Computed values

We ran LDA on a two-dimensional crystal of HRhS2 (No. 31) (2 monolayers) and found that its ionisation energy is 5.40 eV.
When a (010)-oriented AlGaInP3 surface (No. 9) (17.8 Å thick film) is calculated with LDA, the ionisation energy is 5.48 eV.
When a (001)-oriented HfTe2Cl2 surface (No. 12) (12.9 Å thick film) is calculated with r2SCAN, the ionisation energy is 5.26 eV.
When a (010)-oriented K2RbCl3 surface (No. 71) (12.7 Å thick film) is calculated with PBE0@PBE, the ionisation energy is 7.54 eV.
When a sheet of VSCl (C2/m) (1 layer) is calculated with HSE12s (remark: doubtful: this k-mesh is coarse for a metal), the ionisation energy is 7.21 eV.
When a two-dimensional crystal of InSbO3 (No. 148) (2 monolayers) is calculated with r2SCAN, the ionisation energy is 5.75 eV.
We ran HSE06 on the (100) surface of Rb2AgAuH6 (I4/mmm) (11.7 Å film) and found that its ionisation energy is 5.20 eV.
We ran HSE06+D3(BJ) on a two-dimensional crystal of HgSnSe2 (No. 160) (thickness 1 layer) (remark: doubtful) and found that its ionisation energy is 5.14 eV.
We ran LDA on the (001) surface of CaGeO3 perovskite (Pnma) (10.5 Å film) and found that its ionisation energy is 6.46 eV.
When the (110) surface of SrCaSn (F-43m) (10.9 Å film) is calculated with WC, the ionisation energy is 3.23 eV.
When a (110)-oriented MnK2H6 surface (No. 225) (5.7 Å thick film) is calculated with MS0, the ionisation energy is 6.09 eV.
We ran LDA on Te_S (site 2 of 2) in a sheet of ZrS2I2 (substituted fraction x = 1/12) and found that its ionisation energy is 6.04 eV.